Calculated properties

compound & space group & method & remark & highest zone-center phonon [cm⁻¹] \\
\hline
SrSbO2Cl & Cmcm & LDA & without LO-TO splitting & 594 \\
orthorhombic CdRaSb2Sr & Cmc21 & PET-MAD-S 1.6 (machine-learned potential) & without LO-TO splitting & 155 \\
BaMgBiH & P4/nmm & PBEsol & without LO-TO splitting & 739 \\
monoclinic GaN6Sc5 & C2/m & PBEsol & without LO-TO splitting & 643 \\